Crystal & System & Method & Remark & Result \\
\hline
H-terminated Si(110) (apart from the reaction site) & band of the antisymmetric stretch of H bonded to two Si (one mode per cell) at the reacting site after the step SiH3* → SiH* + H2(g) (at two bonded surface atoms (Si-SiH3 and Si-H)), in-plane cell area of 1.3 nm² & rev-vdW-DF2 & not checked against measurements; the product may have lower forms & per-cell infrared absorption intensity for light polarized normal to the surface 54 km/mol \\
α-cristobalite SiO2(101) with 4.9 single silanols per nm² & band of the rock of CH3 bonded to N (mixed with the antisymmetric deformation of CH3 bonded to N; the highest in wavenumber of 5 such; one mode per cell) at the reacting site after the step O-H* + SiMe2(NMe2)2 → O-SiMe(NMe2)2* + CH4, 1.6 nm² cell & PBEsol & not checked against measurements; the product may have lower forms; rough, from few k-points & total in-plane IR intensity per cell (both components added) 82 km/mol \\